DFT results

1. bare TiN(100) versus amorphous Si3N4 with 4.3 NH2 and 4.3 NH per nm², initial uptake of (benzene)(1,3-cyclohexadiene)ruthenium after the inhibitor acetic acid (100 Pa; a layer with a one-molecule gap in each cell wherever it stays), precursor at 10 Pa: transition-state theory on r2SCAN+rVV10 (no better than guessing on published processes) (remark: this method missed its lab check on sticking probabilities; first steps on ideal surfaces, not a film's selectivity; one patch of a glass that a learned potential made; the limits are for a further step that takes 1 s or no time; the slab has a lower form; this approach missed its lab check on selectivity; uptake on Si3N4 may be too low; uptake on TiN(100) is rough) log₁₀ of uptake rate on TiN(100) over Si<sub>3</sub>N<sub>4</sub> (lower limit, 150 °C) 11.6, log₁₀ of uptake rate on TiN(100) over Si<sub>3</sub>N<sub>4</sub> (lower limit, 250 °C) 7.1, log₁₀ of uptake rate on TiN(100) over Si<sub>3</sub>N<sub>4</sub> (lower limit, 350 °C) 4.0, upper end of the estimated range of log10 of the TiN(100)-to-Si<sub>3</sub>N<sub>4</sub> uptake rate ratio at 150 °C 21.0, upper end of the estimated range of log10 of the TiN(100)-to-Si<sub>3</sub>N<sub>4</sub> uptake rate ratio at 250 °C 19.7, upper end of the estimated range of log10 of the TiN(100)-to-Si<sub>3</sub>N<sub>4</sub> uptake rate ratio at 350 °C 18.8